r2SCAN run on V2OCl2 (I4/mmm) finished: enthalpy of formation = -1.71 eV atom⁻¹
r2SCAN+rVV10 run on ReNbO6 (P21/m) finished: calculated E_gap = 0.79 eV
r2SCAN run on Co5Lu2B4 (Fmmm) finished: enthalpy of formation = -0.48 eV atom⁻¹
r2SCAN+rVV10 run on thorium brannerite (ThTi2O6) finished: volumetric mass density = 6.12 g/cm3, energy above the convex hull of competing phases = 10 meV/atom, cohesion energy = 7.37 eV atom⁻¹; vs experiment: density = 6.08 g/cm³ (β, brannerite, single crystal, from lattice constants, X-ray)
r2SCAN+rVV10 run on GaZnCsAs2 (I-4m2) finished: magnetic moment per atom = 0.00 μB per atom
r2SCAN run on Mn2MgAs2 (P-4m2) finished: enthalpy of formation = -0.56 eV atom⁻¹
r2SCAN run on SnInMn (P4/nmm) finished: magnetic moment per atom = 0.00 μB per atom
r2SCAN run on AgLi2P (P63/mmc) finished: enthalpy of formation = -0.55 eV atom⁻¹
PBE run on Sc3LuO6 (C2/c) finished: volumetric mass density = 5.08 g/cm3, energy above the convex hull of competing phases = 106 meV/atom, cohesion energy = 6.96 eV atom⁻¹
r2SCAN+rVV10 run on Ru2NaO4 (P-1) finished: volume per atom = 11.9 Å³/atom
DD-r2SCANH with spin-orbit coupling run on PbSi2O6 (P-31m) finished: DD-r²SCANH Eg(min. direct) − Eg(fundamental) = 0.20 eV
HSE06 run on HgNaP (P63/mmc) finished: calculated E_gap = 0.00 eV